We ran DFT (LDA) on Cd1 Mg2 O3 in P3̄m1 (-0.8% equibiaxial strain in (101̄0)) and found that its energy relative to the unstrained structure is 1.409 meV atom⁻¹ and its average in-plane stress (σ_xx + σ_yy)/2 (tensile > 0) is -2.757 GPa. When ZnSc2O4 in Fd-3m is calculated with DFT (PBEsol), the total (electronic + ionic) dielectric constant is 17.